Computed values

ScHfPt4Si2 (Amm2) by PET-OMAD-S (machine-learned potential) => E_f -1.15 eV per atom
Rb2PdF3Cl(110) slab (Amm2), slab thickness = 5.3 Å by HSE => theoretical band gap 3.64 eV
IrCu3Al6 (P3m1), (11-20) surface, 8.3 Å film by LDA => density of states N(E) averaged over approximately E_F ± 0.2 eV 0.264 states/eV per atom
Ca2VIr3 (P63/mmc), neutral missing vanadium atom, 36-atom supercell, elemental reference states by GGA-PBEsol => formation energy 2.72 eV
ordered InP0.875Sb0.125 (R3m), neutral Sb on the P site (site 2 of 7), 48-atom supercell, elemental reference states by PBEsol+D3 (remark: doubtful: it includes the strain energy of another functional's geometry) => formation energy 0.36 eV
ordered Ga0.8Al0.2As0.2Sb0.8 (Imm2), neutral missing Ga atom (site 1 of 4), 30-atom supercell, elemental reference states by MACE-MPA-0 (machine-learned potential) => formation energy 1.83 eV
PdAg(11-20) slab (P-6m2), slab thickness = 4.2 Å by HSE => theoretical band gap 0.00 eV
Mg2Pb2SnS5 (R3m) by GGA-PBEsol => elastic modulus C33 107.8 GPa, elastic modulus C44 45.62 GPa, polycrystalline Poisson's ratio ν (Hill average) 0.282, longitudinal sound velocity v_l (polycrystalline) 4.469 km/s, isotropic aggregate V_S 2.462 km/s, elastic Debye temperature θ_D 291.4 K
Fe6B2Ge (Immm) by GGA-PBEsol => unit cell dimension a 6.624 Å, cell parameter along the b axis 6.935 Å, unit-cell parameter c 7.595 Å
3C-SiC (F-43m), Si-site Re, site fraction 1/27 by PBEsol+SOC (remark: doubtful: the moment doesn't fit the electron count, so bands are partly filled on this k-mesh) => total spin magnetic moment of the cell 1.562 μ_B, maximum local spin moment 1.057 μ_B, maximum magnitude of the site-projected orbital moment 0.005 μ_B
ordered PbSe0.5Te0.5 (Pmmn), neutral Te on the Se site, supercell size: 32 atoms by LDA => theoretical energy separation between the highest filled and lowest empty states 0.000 eV
PdZrWSe6, neutral W on the Se site (site 6 of 6) in a sheet, 27-atom supercell, elemental reference states by r²SCAN+SOC (remark: doubtful: it includes the strain energy of another functional's geometry) => formation energy 3.98 eV
Ca3SiO4Br2(110) slab (P-1), slab thickness = 8.8 Å by GAM => electron affinity (EA) 2.32 eV
Ca2BiAs (P4/mmm) by r²SCAN => density of states N(E) averaged over approximately E_F ± 0.4 eV 0.394 states/eV per atom
Fr3Cu3As2 (R-3m), As-site Sb, site fraction 1/8 by ωB97X => theoretical largest eigenvalue gap in the neighborhood of the Fermi level 5.847 eV, theoretical energy separation between the highest filled and lowest empty states 5.847 eV
BaSr2Sc2O6 (I4/mmm), (101) surface, 4.0 Å film by SCAN+rVV10 => ionisation energy 4.76 eV